{"compound": "zincblende SiC", "system": "Co_C defect, in the growth that favours it most, with chemical potentials relative to the elements of -0.4 eV for Co and 0 eV for C", "method": "r2SCAN with HSE06 band edges", "remark": "not checked against measurements", "E_form at the VBM (q = +2) [eV]": 2.70, "E_form at the VBM (q = +1) [eV]": 3.27, "E_form at the VBM (q = -1) [eV]": 8.03, "defect formation energy E^f for a mid-gap Fermi level [eV]": 4.38}
{"compound": "wurtzite ZnO", "space_group": "P63mc", "system": "F on O's site next to a vacancy of Zn, charge +1, spin 1, about Cs symmetry, nucleus: Zn with 4 O at 1.94 to 2.01 Å, 2.01 Å from the atom with the most spin, mean of 2 alike, the lower in isotropic coupling's size of 2 such", "method": "HSE06", "remark": "the isotropic part lacks core polarization", "smallest-magnitude principal value of the ⁶⁷Zn hyperfine tensor [MHz]": -7.13, "middle ⁶⁷Zn A-tensor principal value (ordered by magnitude) [MHz]": -10.5, "⁶⁷Zn HFC tensor eigenvalue of greatest magnitude [MHz]": -10.7}